DFT results

Ti2PtAgAl2 (P-6m2) | r²SCAN | width of hyperbolic range 0.00 eV | mean interband ε2 from 800 to 2500 nm 29